Simulation summary

TiGe2 [Cmcm] by r²SCAN -> interband ε2 averaged over 800–2500 nm 32
GaRhSc [P-62m, No. 189] by r²SCAN -> interband ε2 averaged over 800–2500 nm 52
RhSn4 [Ccce, No. 68] by r²SCAN -> interband ε2 averaged over 800–2500 nm 45
Y4Ir3Ag [R-3m] by r²SCAN -> interband ε2 averaged over 800–2500 nm 42
PSiY2 [Cmcm, No. 63] by r²SCAN -> interband ε2 averaged over 800–2500 nm 13
ordered Hf0.8Zr0.2Zn [P4/mmm, No. 123] by r²SCAN -> interband ε2 averaged over 800–2500 nm 31
CaGaSi [I41md, No. 109] by r²SCAN -> interband ε2 averaged over 800–2500 nm 13
IrTe6Ti2 [C2/m, No. 12] by r2SCAN+rVV10 -> interband ε2 averaged over 800–2500 nm 12
GaGeNi [R-3m, No. 166] by r²SCAN -> interband ε2 averaged over 800–2500 nm 20
Ge7InTi4 [I-4m2, No. 119] by r²SCAN -> interband ε2 averaged over 800–2500 nm 38
FeNi6Rh [P-6m2] by r²SCAN -> interband ε2 averaged over 800–2500 nm 44
TiNb2Se6 [C2/m] by r2SCAN+rVV10 -> interband ε2 averaged over 800–2500 nm 16
Zr2AlSi3 [Amm2] by r²SCAN -> interband ε2 averaged over 800–2500 nm 27
Ge2LaSc [Pnma, No. 62] by r²SCAN -> interband ε2 averaged over 800–2500 nm 23
FePt [C2/m, No. 12] by r²SCAN -> interband ε2 averaged over 800–2500 nm 34
Y2Al [Cmcm] by r²SCAN -> interband ε2 averaged over 800–2500 nm 28